Formula; Space group; Theory; Result
tetragonal BaRuSb; P4/nmm, tetragonal; mBEEF; formation energy -0.58 eV/atom
Ba4TeSe3; R-3m; r2SCAN meta-GGA; "density 4.935 g/cm³; mean distance to the nearest neighbour 3.358 Å; lattice constant a 4.769 Å; lattice constant c 46.83 Å; mean distance from the Te site to its 6 nearest neighbours 3.479 Å"
orthorhombic CuAg; Pmmn, orthorhombic; mBEEF; formation energy 0.13 eV/atom
hexagonal Sc₄GaC₂Sb; P6̄m2, hexagonal; MACE-MPA-0 (machine-learned potential); "elastic constant C44 48.72 GPa; Poisson's ratio (Hill average) 0.238; longitudinal speed of sound in a polycrystal 5.802 km/s; transverse speed of sound in a polycrystal 3.404 km/s; elastic Debye temperature 430.9 K"
monoclinic ordered Sr₀.₇₅Ca₀.₂₅Se₂; P2, monoclinic; DFT (PBEsol); electron effective mass 0.12 m_e
tetragonal CsAuH₃; I4/mmm, tetragonal; optPBE-vdW; "elastic constant C33 24.40 GPa; elastic constant C44 7.77 GPa; Poisson's ratio (Hill average) 0.260; longitudinal speed of sound in a polycrystal 2.050 km/s; transverse speed of sound in a polycrystal 1.167 km/s; elastic Debye temperature 144.1 K"
ZnYPd2; P4/mmm; HSE06 hybrid DFT; volume 17.9 Å³/atom
hexagonal HfCuAl; P6̄m2, hexagonal; r2SCAN+rVV10+SOC; calculated band gap 0.00 eV